First-principles data

BaBe2P2O8 (P-3m1)
functional: r2SCAN0
calculated direct gap Eg^dir: 7.86 eV
mass density: 3.53 g/cm³
formation energy with respect to competing phases: -63 meV/atom
expt.: BaBe2P2O8 (minjiangite, P6/mmm): density = 3.507 g/cm³ (single crystal, X-ray density)

CdAs2 (I4_122)
functional: an optimally tuned hybrid (PBE-based)
tuned short-range Fock exchange fraction α: 22.4 %
position variance ⟨r²⟩ − ⟨r⟩² of the tuning Wannier function: 4.38 Å²

Bi2CuFeO6 (R3)
functional: r2SCAN+U+rVV10
calculated direct gap Eg^dir: 0.81 eV

SbAsTeSe2 (R3m)
functional: HSE06
calculated direct gap Eg^dir: 0.48 eV
calculated electronic band gap Eg with SOC included: 0.32 eV

WC-type ZrSe (P-6m2)
functional: r2SCAN
bulk modulus: 126 GPa

Ni4TiGeO8 (R3m), (11-20) surface
functional: r2SCAN
ionization potential: 5.55 eV

AgAlSiO4 (R3c)
functional: PBE0
ΔEf: -2.42 eV/atom

Fe7Si2 (P-3m1)
functional: r2SCAN
volume per atom: 11.3 Å³ per atom